Calculated properties

- 2D GeSe (monolayer, SnS prototype), nonpolar phase at the polar phase's lattice constants, under +1% biaxial strain: GGA-PBEsol (remark: not checked against measurements) energy relative to the polar form 45.46 meV per 4-atom cell
- an SnS-type monolayer of SnTe, at -1% biaxial strain, in a form with no polar shift, on the polar form's lattice: HSE06 on r2SCAN+rVV10 geometries (remark: not checked against measurements; rough at this method's coarser settings) energy relative to the polar form 8.90 meV per 4-atom cell
- 2D GeS (monolayer, SnS prototype), at +4% strain along the zigzag axis with the other axis held, in a form with the polar displacement turned along the zigzag axis, on the polar form's lattice: DFT-LDA (remark: not checked against measurements) energy relative to the polar form 38.71 meV per 4-atom cell
- 2D SnSe (monolayer, SnS prototype), at +2% strain along the armchair axis with the other axis held, in a form with no polar shift, on the polar form's lattice: DFT-LDA (remark: not checked against measurements) energy relative to the polar form 3.13 meV per 4-atom cell
- one-monolayer-thick SnS nanosheet adopting the SnS structure type, nonpolar phase at the polar phase's lattice constants, under -4% biaxial strain: r2SCAN+rVV10 (remark: not checked against measurements) energy relative to the polar form 41.89 meV per 4-atom cell